First-principles data

Formula; Space group; System; Theory; Remark; Result
TiB2; P6/mmm; AlB2-type structure, in shear on (10-10) along [-12-10], other stresses relaxed; RPBE; the same calculation in r2SCAN missed its lab check; ideal shear strength (first maximum of the true stress) 60.3 GPa
amorphous indium-gallium oxide (1:1 In:Ga); -; Ga atom (bonded to 4 O at 1.77 to 1.88 Å), quenched sample no. 8, free of defects; LAK on r2SCAN geometries; "such values missed their lab check; a learned potential made the glass; the sign means little, as η is near 1"; gallium-71 quadrupolar coupling C_Q 17.2 MHz